According to r²SCAN+rVV10 on rescaled rev-vdW-DF2 geometries, H in place of one Ni atom 4.2 Å below the Al/Ni-terminated NiAl(110) surface (H sits at the side of the vacancy, whose formation is included) (remark: the same calculation in rev-vdW-DF2 missed its lab check on pure metals) has a substitution energy (H taken from gaseous ½ H2, Ni returned to ferromagnetic solid Ni) of 1.44 eV.

At the rev-vdW-DF2 level, B in place of one Mo atom 4.4 Å below the Mo(110) surface (remark: this method missed its lab check on pure metals) shows a substitution energy (B taken from gaseous BH3 minus 3/2 H2, Mo returned to solid Mo) of 0.78 eV.

At the r²SCAN+rVV10 on rescaled rev-vdW-DF2 geometries level, substitutional Zn on one Si site 3.1 Å below the Si-terminated C54-TiSi₂(111) surface (a < b < c setting) (remark: the same calculation in rev-vdW-DF2 missed its lab check on pure metals; the clean surface is partly reconstructed) shows a substitution energy (Zn taken from solid Zn, Si returned to solid Si) of 0.73 eV and a segregation energy (from the like site 4.4 Å deep, negative if this site is favored) of -0.13 eV.

According to r²SCAN+rVV10 on rescaled rev-vdW-DF2 geometries, substitutional P at the Al site 4.2 Å below the Al/Ru-terminated RuAl(110) surface (remark: the same calculation in rev-vdW-DF2 missed its lab check on pure metals; the slab may have a lower magnetic state) has a substitution energy (P taken from gaseous PH3 minus 3/2 H2, Al returned to solid Al) of -0.31 eV.